* initially clean Mo(110) with 3.6 N atoms added per nm², recoil ejection of Mo from the surface, kick along the outward normal to Mo, 10 Mo-Mo and 1 Mo-N bonds to the surface, 1.08 Å below the highest atom, 0.84 nm² cell at 0 K: r2SCAN mean Mo-Mo bond length between it and the surface before the kick 2.89 Å, pre-kick Mo-N surface-attachment bond length 1.96 Å, pre-recoil Bader charge QB of the Mo that receives the kick 0.34 e, average Bader charge on the bonded Mo neighbours prior to recoil 0.14 e, average Bader charge on the bonded N neighbours prior to recoil -1.15 e